Computed values

monoclinic gallium(III) oxide, Sb$_{\mathrm{Ga}}$, charge +1, spin 1/2, on the Ga site with 6 O at a mean 2.00 Å, about Cs symmetry, nucleus: O with 2 Ga at 1.86 to 1.99 Å and 1 Sb at 2.05 Å, 2.05 Å from the atom with the most spin, mean of 2 alike / HSE06 hybrid DFT (remark: this charge is never the stable one) / net p spin on the atom (in its PAW sphere) 0.079 electrons
monoclinic ZrO2 (P21/c), Ni on Zr's site, charge -2, spin 1, about C1 symmetry, nucleus: O with 2 Zr at 2.01 to 2.09 Å and 1 Ni at 2.11 Å, 2.11 Å from the atom with the most spin / HSE06 hybrid DFT / net p spin on the atom (in its PAW sphere) 0.027 electrons
theta-aluminum oxide, Si$_{\mathrm{Al}}$–Hf$_{\mathrm{Al}}$ pair, charge +1, spin 1/2, on the Al site with 4 O at a mean 1.77 Å and the Al site with 6 O at a mean 1.93 Å, about Cs symmetry, nucleus: O with 3 Al at 1.78 to 1.84 Å, 3.14 Å from the atom with the most spin / HSE06 hybrid DFT (remark: this charge is never the stable one) / net p spin on the atom (in its PAW sphere) 0.042 electrons
zircon (ZrSiO$_4$), Y$_{\mathrm{Zr}}$, charge +1, spin 1, about C1 symmetry, nucleus: O with 1 Si at 1.66 Å and 2 Zr at 2.22 to 2.28 Å, 2.45 Å from the atom with the most spin / HSE06 hybrid DFT / net p spin on the atom (in its PAW sphere) 0.251 electrons
wurtzite gallium nitride (#186), N$_{\mathrm{i}}$–Sc$_{\mathrm{Ga}}$ pair, charge 0, spin 1/2, about C1 symmetry, nucleus: N with 1 N at 1.34 Å, 2 Ga at 1.92 to 1.95 Å and 1 Sc at 2.16 Å, part of the defect, 1.34 Å from the atom with the most spin / HSE06 hybrid DFT / net p spin on the atom (in its PAW sphere) 0.146 electrons
monoclinic hafnia, Y$_{\mathrm{Hf}}$–Al$_{\mathrm{Hf}}$ pair, charge -1, spin 1/2, about C1 symmetry, nucleus: O with 1 Al at 1.88 Å, 1 Hf at 2.14 Å and 1 Y at 2.53 Å, with the most spin / HSE06 hybrid DFT (remark: this charge is never the stable one) / net p spin on the atom (in its PAW sphere) 0.453 electrons
beta-silicon nitride, Mg$_{\mathrm{Si}}$–Hf$_{\mathrm{Si}}$ pair, charge -1, spin 1/2, about Cs symmetry, nucleus: N with 1 Si at 1.69 Å, 1 Hf at 1.98 Å and 1 Mg at 2.01 Å, with the most spin / HSE06 hybrid DFT / net p spin on the atom (in its PAW sphere) 0.479 electrons
wurtzite aluminum nitride (#186), N$_{\mathrm{i}}$–Ge$_{\mathrm{Al}}$ pair, charge +1, spin 1/2, about Cs symmetry, nucleus: N with 1 N at 1.34 Å and 3 Al at 1.85 to 2.22 Å, part of the defect, 1.34 Å from the atom with the most spin / HSE06 hybrid DFT / net p spin on the atom (in its PAW sphere) 0.190 electrons
ordered Hf$_{0.5}$Zr$_{0.5}$O$_2$ (#7), Sc$_{\mathrm{Hf}}$–N$_{\mathrm{O}}$ pair, polar orthorhombic phase, Hf and Zr in alternate (001) planes, charge +3, spin 1/2, on the O site with 2 Hf and 1 Zr at a mean 2.11 Å, about C1 symmetry, nucleus: O with 2 Hf at 2.12 to 2.21 Å and 2 Zr at 2.14 to 2.30 Å, 2.53 Å from the atom with the most spin / HSE06 hybrid DFT / net p spin on the atom (in its PAW sphere) 0.014 electrons
α-quartz SiO2 (P3221), Hf on Si's site next to S on O's site, charge +3, spin 1/2, about C1 symmetry, nucleus: O with 2 Si at 1.62 to 1.63 Å, 2.78 Å from the atom with the most spin / HSE06 hybrid DFT / net p spin on the atom (in its PAW sphere) 0.027 electrons
sinoite (disilicon dinitride oxide), N$_{\mathrm{O}}$–N$_{\mathrm{O}}$ pair, charge +1, spin 1/2, about Cs symmetry, nucleus: N with 3 Si at 1.71 to 1.74 Å, 3.66 Å from the atom with the most spin, mean of 2 alike / HSE06 hybrid DFT / net p spin on the atom (in its PAW sphere) 0.007 electrons